DFT results

r²SCAN+rVV10 with PBEsol's Born charges and ε∞ gives perovskite SrHfO3 with 1 Y for Hf and 1 interstitial H in 8 formula units (lowest arrangement found, stress-free, space group P1, pseudocubic axes a ≤ b ≤ c, single domain at 0 K and fixed strain) (remark: this method missed its lab check) an average static dielectric constant of 29.1, a static κ along the a axis of 27.6, a static relative permittivity along the b axis of 28.9 and a static k value in the c direction of 30.8. scalar-relativistic r²SCAN gives the magnesium–gold neutral-atom pair in isolation (lowest electronic state found) an energy of the second-lowest electron configuration found relative to the lowest at r = 0.25 Å of 0.06 eV, an energy of the second-lowest electron configuration found relative to the lowest at r = 0.3 Å of 0.82 eV, an energy of the second-lowest electron configuration found relative to the lowest at r = 0.35 Å of 0.51 eV, an energy of the second-lowest electron configuration found relative to the lowest at r = 0.4 Å of 0.05 eV, an energy of the second-lowest electron configuration found relative to the lowest at r = 0.45 Å of 0.10 eV and an energy of the second-lowest electron configuration found relative to the lowest at r = 0.6 Å of 0.47 eV. DFT (LDA) predicts that P21/c HfO₂ (clamped to the polar phase's (101) plane at -3% biaxial strain, in its own lowest orientation) (remark: not checked against measurements; the monoclinic phase is strongly distorted) has a tr(ε^S)/3 (static, relative) of 21.9, a static permittivity normal to the film (at fixed strain, with its long axis at about 45° to the film's normal, its twofold axis in the film's plane and the normal within its acute angle) of 19.1, a mean electronic dielectric constant of 4.98, a smallest principal value of εr^S (static) of 15.8, an intermediate principal value of the clamped static dielectric tensor of 19.4 and a largest eigenvalue of the static dielectric tensor at fixed strain of 30.6. r²SCAN+rVV10 predicts that the reaction BuCN → C5H8N* + H* (by C-H scission; BuCN = pentanenitrile) on clean Mo(110) surface (1.12 nm² cell) (remark: this method missed its lab check on barriers) has an activation energy from the adsorbed state of 0.79 eV and an apparent activation energy relative to the separated reactants of -2.96 eV. B3LYP-D4/C-PCM predicts that Si-Si scission by H2O(l) (Si model cluster: Si(OH)₃-SiH₃) (no further explicit waters, etchant at 1 mol/L, direct path with no adduct) (remark: this method missed its lab check) has a ΔG(lower → upper point) at T = 25 °C using the barrier-determining pair from ωB97M-V of 168.7 kJ mol⁻¹. r²SCAN+rVV10//rev-vdW-DF2 gives the reaction Ru(cymene)(tmm)* → Ru(cyclo[C(CH(CH3)2)CHCHC(CH2)CHCH])(tmm)* + H* on Ru(0001) precovered with 10.1 H per nm² (1.59 nm² cell, cymene: p-cymene, tmm: trimethylenemethane) (remark: the same calculation in rev-vdW-DF2 missed its lab check on clean surfaces' barriers; the search may have missed a lower arrangement of the layer) a barrier height from the adsorbed reactant to the transition state of 0.18 eV and a transition-state energy relative to that on the clean surface, both referenced to the gas phase of 0.46 eV. r²SCAN+rVV10//rev-vdW-DF2 gives the dissociation step *CNH₂ → *NH₂ + *C on the (111) facet of Cu (remark: not checked against measurements) an energy change of the surface reaction, each species adsorbed on its own of 1.38 eV. scalar-relativistic r²SCAN gives the technetium–lanthanum neutral-atom pair in isolation (lowest electronic state found, spin-unrestricted) a ⟨S^2⟩ at 0.8 Å separation of 2.01, a ⟨S^2⟩ at 0.9 Å separation of 0.75, a ⟨S^2⟩ at 1 Å separation of 0.00, a ⟨S^2⟩ at 1.1 Å separation of 0.00, a ⟨S^2⟩ at 1.2 Å separation of 0.00 and a ⟨S^2⟩ at 1.3 Å separation of 0.00.